DFT results

With r²SCAN+rVV10, we obtain for Pd6 cluster on Pt(111) (most favorable lying-down configuration) a shortest Pd-Pd bond length in the cluster of 2.71 angstrom, a d_min to surface Pt of 2.62 angstrom, a Q_Bader of the cluster of 0.31 e, a total Hirshfeld spin moment of the cluster of 0.6 μ_B and a cluster–support adhesion energy, E_adh (gas-phase cluster fixed in the adsorbed geometry as reference, positive for binding) of 14.37 eV.

With HSE06, we obtain for an extra hydrogen atom in an interstitial position near the boundary between Al₂O₃ (amorphous) and In₂O₃(001) (bixbyite) (depth 2.6 Å in bixbyite In₂O₃ (from interface 2), 1 O neighbours at q = +1, 1 In neighbours at q = -1) (remark: one site in one model; this method missed its lab check) an effective correlation energy U_eff at charge state 0 of -3.25 eV.

With r²SCAN+rVV10//rev-vdW-DF2, we obtain for Hf(NH₂)I₄* → HfI₄* + NH₂* on Hf/N-terminated HfN(100) (remark: this method puts whole depositions too far uphill) a ΔE_rxn (species adsorbed separately) of -0.12 eV.

Calculations on the reaction N-Ta(NMe2)4* + NH3 + NH3 → N-Ta(NH2)(NMe2)3* + HNMe2 + NH3 (co-reactant's ligand exchange; following N-H* + Ta(NMe2)5 → N-Ta(NMe2)4* + HNMe2; the grafted Ta is bonded to one NH of the surface) on β-Si₃N₄(0001) slab with 6.0 NH₂ and 6.0 NH surface sites per nm² (simulation box cross-sectional area: 1.50 nm2) with r²SCAN+rVV10 yield a ZPE contribution to E_a (from the adsorbed state) of -0.05 eV, a zero-point energy correction to the transition-state energy relative to the separated reactants of 0.02 eV, a zero-point correction to the co-adsorption energy of both molecules before reaction of 0.07 eV and a ZPE(separated products) − ZPE(separated reactants) of 0.11 eV.

Calculations on interstitial Ge in VN (space group P-6m2) with optB86b-vdW on r²SCAN geometries (remark: not checked against measurements; it pushes an atom of N off its site) yield an E_sol(Ge) vs. bulk Ge of 11.60 eV.

With HSE06 on r²SCAN geometries, we obtain for an O atom (bonded to 3 Ga; 3.86 Å from the defect) at an O vacancy holding one H (charge +1; as H on metal; the missing O was bonded to 3 Ga; nearest metals Ga at 2.0 Å, Ga at 2.1 Å, Ga at 2.2 Å, In at 3.5 Å and In at 3.7 Å) in In-Ga-O in the amorphous phase (In:Ga at. ratio 1:5) (remark: such values missed their lab check; a learned potential made the glass) a ¹⁷O quadrupolar coupling constant C_Q of 6.87 MHz.

Calculations on ruthenium monosilicide (space group Pm3̄m) ((110)[001] shear loading, all other σ_ij = 0) with r2SCAN (remark: past the first instability in r2SCAN) yield a true shear stress at a shear strain of 14% of 12.8 GPa, a true shear stress at a shear strain of 17.5% of 15.1 GPa, a true shear stress at a shear strain of 21% of 16.4 GPa, a true shear stress at a shear strain of 24.5% of 17.0 GPa, a true shear stress at a shear strain of 28% of 17.1 GPa and a true shear stress at a shear strain of 31.5% of 17.0 GPa.

Calculations on a perfect crystal of fcc Cu (pulled normal to (-1-15) at 0 K with the lateral lattice held and no shear, in its smallest cell, which allows no slip, tension positive) with r2SCAN yield a normal stress under 18% tensile strain of 21.7 GPa, a normal stress under 21% tensile strain of 23.0 GPa, a normal stress under 24% tensile strain of 23.8 GPa, a normal stress under 27% tensile strain of 24.3 GPa, a normal stress under 30% tensile strain of 24.5 GPa and a normal stress under 33% tensile strain of 24.6 GPa.

With B3LYP-D4/C-PCM with no outer waters, we obtain for [Fe(C₆H₅O₇)(OH)(H₂O)₂]2− in water (octahedral, quintet, ligand bound by 1 alcohol OH and 2 carboxyl O, protonated at coordinated alcohol O; ligand, in any protonation state: citrate) a bond distance d(O–H) for the H with the most positive atomic charge of 0.970 angstrom, a vibrational zero-point energy of 463.0 kJ/mol and a CN_Fe of 6.

With HSE06, we obtain for a Ti substitutional on Hf paired with an interstitial N atom in m-hafnium oxide (spin-polarized, total moment 1 μB at charge state -2 and 0 μB at charge state -3, not the lowest-energy structure but a metastable one at charge state -2) (remark: one charge is never the lowest (negative U); the same atoms are lower as another defect; such energies were too low in their lab check) a vertical transition energy for radiative electron capture, initial charge state -2 of 1.24 eV and an E_opt (vertical), electron photoionization to the conduction band from charge -3 of 4.70 eV.

Calculations on a C atom (bonded to O and W, and to N of the surface; C-O 1.33 Å, C-W 2.22 Å, C-surface N 1.35 Å) of intact adsorbed W(CO)6 on bare AlN(10-10) (coverage 1.08 per nm²) with PBEsol ΔSCF on r²SCAN+rVV10 geometries (remark: its lab check passed, but had no case like this; at best metastable, as a reacted form is lower; a bond of the surface opens; less sure, as electrons probably drifted into a level that the hole pulls down) yield a C 1s BE (vs. E_vac of the adsorbate-free surface, one-point calibration to experiment) of 290.97 eV.

With PBEsol, we obtain for a substitutional Bi impurity paired with a substitutional Si impurity in germanium (at the measured lattice, charge +1, C3v symmetry, local vibrational mode: the 2nd highest of 2, mainly a stretch of Bi-Si) an ω_harm (64-site cell, 1 k-point) of 320 cm⁻¹.

Calculations on nitrogen on the oxygen site with added hydrogen near the interface of a-Al₂O₃ on a-InGaZn₄O₇ (a-InGaZn₄O₇ side of interface 1, d = 6.4 Å) with HISS (remark: one site in one model; includes a wider rearrangement of the stack; not checked against measurements) yield a binding energy of H relative to a free H atom (positive if bound), charge state +4 before and after binding of 3.71 eV and a binding energy of H relative to a free H atom (positive if bound), charge state +3 before and after binding of 4.11 eV.

With rev-vdW-DF2, we obtain for an adlayer of AlCl on Rh(100) (1.16 nm² cell) (remark: lies above a mixture of thinner and denser layers in rev-vdW-DF2) a work function of the adsorbate-covered surface at 3.4 per nm² of 6.43 eV, an average Bader charge per adsorbate at a coverage of 3.4 nm⁻² of 1.16 e, a work function of the adsorbate-covered surface at 5.2 per nm² of 6.66 eV, an average Bader charge per adsorbate at a coverage of 5.2 nm⁻² of 1.17 e, a work function of the adsorbate-covered surface at 12.0 per nm² of 5.59 eV and an average Bader charge per adsorbate at a coverage of 12.0 nm⁻² of 1.22 e.

With PBE0-D3(BJ)/SMD//B3LYP-D4 with no outer waters and a literature proton hydration energy, we obtain for the acid dissociation [AsO₂(C₂H₃O₂)(OH)]⁻ ⇌ [AsO₃(C₂H₃O₂)]²⁻ + H⁺ in aqueous solution (ligand, in any protonation state: acetate) (remark: the same calculation in ωB97M-V/SMD missed its lab check; the method's mean absolute error on like measurements is 4.1 log units) a pKa (25 °C) of 13.6.

Calculations on the reactant complex of the gas-phase ligand exchange Ti(N(CH3)2)2Cl2 + Zn(C2H5)2 → Ti(N(CH3)2)2(C2H5)Cl + Zn(C2H5)Cl (singlet) with ωB97X-D3(BJ) yield a S_rel (298 K, 1 bar, separated reactants as zero) of -201.8 J/(mol K) and a net Hirshfeld charge on the first reactant moiety of 0.14 e.

With DD-r²SCAN, we obtain for a substitutional Bi impurity paired with a substitutional Se impurity in silicon (ground-state configuration in each charge state) an algebraically smallest eigenvalue of P_ij, the elastic dipole tensor, in the 0 charge state (positive if the crystal expands) of 8.7 eV, a median of the three elastic dipole tensor eigenvalues for the defect with charge 0 (positive when the crystal tends to expand) of 8.7 eV and a largest principal value of the elastic dipole tensor in charge state 0 (positive for lattice expansion) of 15.9 eV.

With r2SCAN, we obtain for an O vacancy near the interface of amorphous La2O3 on amorphous HfO2 (5.8 Å into the amorphous La2O3 from interface 2, at a site bonded to 4 La, Fermi level at the VBM of amorphous La2O3, against O2 molecules) (remark: one site in one model; a lower electronic state wasn't relaxed; includes a wider rearrangement of the stack; not converged with the cell's size; not checked against measurements) a formation energy for a defect charge of 0 of 6.39 eV.

With HSE06 on r²SCAN geometries, we obtain for an In atom (bonded to 5 O and 1 H; to 6 O without the defect; 2.03 Å from the defect) at an O vacancy holding one H (charge +1; as H on metal; the missing O was bonded to 2 In, 1 Ga and 1 Zn; nearest metals In at 2.0 Å, Zn at 2.1 Å, In at 2.4 Å, Ga at 3.0 Å and Ga at 3.3 Å) in non-crystalline In–Ga–Zn oxide with [In]:[Ga]:[Zn] = 1:3:2 (remark: such values missed their lab check, which had only other elements; a learned potential made the glass) a ¹¹⁵In quadrupolar coupling constant C_Q of 158 MHz.

Calculations on the etch step (*O)3Si(OH) + HF(g) + NH3(g) → (*O)2SiF(OH) + *OH + NH3(g) (HF breaking the Si-O back bond, with NH3 as the proton's relay) on amorphous SiO2 with 4.1 OH per nm² (at a site where one Si atom starts bonded to O at 1.59, O at 1.61, O at 1.64, O at 1.65 Å, 1.45 nm² cell) with HSE06-D3(BJ)//r²SCAN+rVV10 (remark: not checked against measurements; one patch of a glass that a learned potential made; one site of one small amorphous model; the surface is metastable, as it has a lower form) yield an energy change of reaction, separated reactants to products after desorption of -1.23 eV, an overall reaction energy at the most favorable site found, separated reactants to separated products of -1.36 eV, a ΔE_rxn (separated reactants → adsorbed products, before desorption) of -2.11 eV and a ΔE_des of the gaseous product of 0.88 eV.

Calculations on H diffusion in bulk Ru with rev-vdW-DF2 (remark: the same calculation in r2SCAN missed its lab check) yield an activation energy for diffusion (including any defect formation energy) of 0.50 eV.

With HSE06 on r²SCAN geometries, we obtain for a Ga atom (neighbours O at 1.85, 1.89, 1.91 and 1.93 Å; nearest metal Ga at 3.05 Å; 3.97 Å from the defect) at an O vacancy (charge +2; the missing O was bonded to 3 Ga; nearest metals Ga at 1.9 Å, Ga at 2.8 Å, Ga at 2.9 Å, Ga at 3.1 Å and Ga at 3.6 Å) in amorphous Ga-Zn oxide (Ga:Zn = 5:1) (remark: such values missed their lab check; a learned potential made the glass; includes a lasting rearrangement of the glass) a C_Q (e²qQ/h) of ⁷¹Ga of -10.5 MHz and a η (EFG) of 0.78.

Calculations on an ordered monolayer of the alcohol C18H38O (R-OH → RO* + H*, R = octadecyl, H* on a surface anion) on bare tetragonal SrTiO3(001), TiO2-ended (surface density 3.3 molecules per nm², 1 in each cell) with optB88-vdW on rev-vdW-DF2 geometries (remark: not checked against measurements) yield a monolayer formation energy per molecule from the uncoated substrate and the vapor (negative values favorable) of -3.58 eV.

Calculations on an Ir substitutional on Zn in zinc orthostannate (space group P4₁22) (lattice site of multiplicity 4 and Wyckoff letter a, bonded to 6 O, bond lengths averaging 2.13 Å) with DD-RSH-CAM + a hydrogenic model with r²SCAN's band mass (remark: spin-orbit coupling matters here, and is left out; less sure for a partly filled d or f shell; the host's gap may be too wide) yield an ε(+/0) − E_v of 4.75 eV and a donor ionization energy (+/0) of 0.03 eV.